DFT results

When TaNb4Ga3 (I4/mcm) is calculated with DFT-r2SCAN, the mean Bader effective charge Q$_B$ of Ta is 0.41 e, the mean Bader effective charge Q$_B$ of Nb is 0.64 e and the mean Bader effective charge Q$_B$ of Ga is -0.99 e.
When orthorhombic GdMn$_2$O$_5$ is calculated with r2SCAN+U, the mean Bader effective charge Q$_B$ of Gd is 2.21 e, the mean Bader effective charge Q$_B$ of Mn is 1.91 e and the mean Bader effective charge Q$_B$ of O is -1.20 e.
We ran DFT-r2SCAN on GdCuOSe (P4/nmm, no. 129) and found that its mean Bader effective charge Q$_B$ of Gd is 2.06 e, its mean Bader effective charge Q$_B$ of Cu is 0.35 e, its mean Bader effective charge Q$_B$ of O is -1.36 e and its mean Bader effective charge Q$_B$ of Se is -1.05 e.
When C$_{13}$H$_{11}$Cl$_2$NO$_4$ (P$\bar{1}$, no. 2) is calculated with r2SCAN+rVV10, the mean Bader effective charge Q$_B$ of C is 0.36 e, the mean Bader effective charge Q$_B$ of H is 0.18 e, the mean Bader effective charge Q$_B$ of O is -1.20 e, the mean Bader effective charge Q$_B$ of N is -1.37 e and the mean Bader effective charge Q$_B$ of Cl is -0.24 e.
When AuNb$_2$Se$_6$ (C2/m, no. 12) is calculated with r2SCAN+rVV10, the mean Bader effective charge Q$_B$ of Au is 0.01 e, the mean Bader effective charge Q$_B$ of Nb is 1.67 e and the mean Bader effective charge Q$_B$ of Se is -0.56 e.
We ran DFT-r2SCAN on UNi2SiC (Cmcm) and found that its mean Bader effective charge Q$_B$ of U is 1.81 e, its mean Bader effective charge Q$_B$ of Ni is -0.24 e, its mean Bader effective charge Q$_B$ of Si is 0.10 e and its mean Bader effective charge Q$_B$ of C is -1.42 e.
We ran DFT-r2SCAN on SrLaNi2Ge4 (Amm2) and found that its mean Bader effective charge Q$_B$ of Sr is 1.36 e, its mean Bader effective charge Q$_B$ of La is 1.52 e, its mean Bader effective charge Q$_B$ of Ni is -0.44 e and its mean Bader effective charge Q$_B$ of Ge is -0.50 e.
We ran DFT-r2SCAN on CuAuSe$_3$S (P2$_1$/m, no. 11) and found that its mean Bader effective charge Q$_B$ of Cu is 0.47 e, its mean Bader effective charge Q$_B$ of Au is 0.15 e, its mean Bader effective charge Q$_B$ of Se is -0.11 e and its mean Bader effective charge Q$_B$ of S is -0.31 e.
We ran DFT-r2SCAN on Ca2MgSi2 (P4/mbm) and found that its mean Bader effective charge Q$_B$ of Ca is 1.33 e, its mean Bader effective charge Q$_B$ of Mg is 1.12 e and its mean Bader effective charge Q$_B$ of Si is -1.89 e.
When Ba$_3$Pd$_4$As$_4$ (C2/m, no. 12) is calculated with DFT-r2SCAN, the mean Bader effective charge Q$_B$ of Ba is 1.31 e, the mean Bader effective charge Q$_B$ of Pd is -0.41 e and the mean Bader effective charge Q$_B$ of As is -0.57 e.
We ran DFT-r2SCAN on Zn (P6$_3$/mmc, no. 194) and found that its mean Bader effective charge Q$_B$ of Zn is 0.00 e.
We ran DFT-r2SCAN on Hg3RuF6 (P-31m) and found that its mean Bader effective charge Q$_B$ of Hg is 0.35 e, its mean Bader effective charge Q$_B$ of Ru is 2.49 e and its mean Bader effective charge Q$_B$ of F is -0.59 e.
We ran DFT-r2SCAN on Zr$_3$Zn$_3$C (Fd$\bar{3}$m, no. 227) and found that its mean Bader effective charge Q$_B$ of Zr is 1.47 e, its mean Bader effective charge Q$_B$ of Zn is -0.70 e and its mean Bader effective charge Q$_B$ of C is -2.29 e.
When CuNiFeTe3 (P21/m) is calculated with r2SCAN+rVV10, the mean Bader effective charge Q$_B$ of Cu is 0.16 e, the mean Bader effective charge Q$_B$ of Ni is -0.11 e, the mean Bader effective charge Q$_B$ of Fe is 0.69 e and the mean Bader effective charge Q$_B$ of Te is -0.25 e.
We ran DFT-r2SCAN on Y$_3$Co$_4$Ni$_2$ (P$\bar{6}$m2, no. 187) and found that its mean Bader effective charge Q$_B$ of Y is 1.70 e, its mean Bader effective charge Q$_B$ of Co is -0.82 e and its mean Bader effective charge Q$_B$ of Ni is -0.90 e.
When double perovskite Ca$_2$LuTaO$_6$ is calculated with DFT-r2SCAN, the mean Bader effective charge Q$_B$ of Ca is 1.60 e, the mean Bader effective charge Q$_B$ of Lu is 2.19 e, the mean Bader effective charge Q$_B$ of Ta is 3.01 e and the mean Bader effective charge Q$_B$ of O is -1.40 e.
We ran DFT-r2SCAN on Pd$_6$AuAs (C2/m, no. 12) and found that its mean Bader effective charge Q$_B$ of Pd is -0.02 e, its mean Bader effective charge Q$_B$ of Au is -0.17 e and its mean Bader effective charge Q$_B$ of As is 0.30 e.
When Sr3Mg2Ag7 (R-3m) is calculated with DFT-r2SCAN, the mean Bader effective charge Q$_B$ of Sr is 1.31 e, the mean Bader effective charge Q$_B$ of Mg is 1.37 e and the mean Bader effective charge Q$_B$ of Ag is -0.95 e.
When ZrBi$_4$ (I$\bar{4}$2m, no. 121) is calculated with r2SCAN+rVV10, the mean Bader effective charge Q$_B$ of Zr is 1.37 e and the mean Bader effective charge Q$_B$ of Bi is -0.34 e.
When BaMg$_2$Ga$_4$Al (R$\bar{3}$m, no. 166) is calculated with DFT-r2SCAN, the mean Bader effective charge Q$_B$ of Ba is 1.20 e, the mean Bader effective charge Q$_B$ of Mg is 1.44 e, the mean Bader effective charge Q$_B$ of Ga is -1.15 e and the mean Bader effective charge Q$_B$ of Al is 0.52 e.
When KTc$_2$O$_2$F$_9$ (P2/c, no. 13) is calculated with r2SCAN+rVV10, the mean Bader effective charge Q$_B$ of K is 0.93 e, the mean Bader effective charge Q$_B$ of Tc is 2.79 e, the mean Bader effective charge Q$_B$ of O is -0.54 e and the mean Bader effective charge Q$_B$ of F is -0.60 e.
We ran DFT-r2SCAN on Ta$_2$FeB$_2$ (Cmmm, no. 65) and found that its mean Bader effective charge Q$_B$ of Ta is 1.26 e, its mean Bader effective charge Q$_B$ of Fe is -0.39 e and its mean Bader effective charge Q$_B$ of B is -1.07 e.
When Y$_6$Ru$_5$Cu (Cmmm, no. 65) is calculated with DFT-r2SCAN, the mean Bader effective charge Q$_B$ of Y is 1.50 e, the mean Bader effective charge Q$_B$ of Ru is -1.60 e and the mean Bader effective charge Q$_B$ of Cu is -1.01 e.
We ran DFT-r2SCAN on CrV$_4$Se$_8$ (F$\bar{4}$3m, no. 216) and found that its mean Bader effective charge Q$_B$ of Cr is 1.14 e, its mean Bader effective charge Q$_B$ of V is 1.39 e and its mean Bader effective charge Q$_B$ of Se is -0.84 e.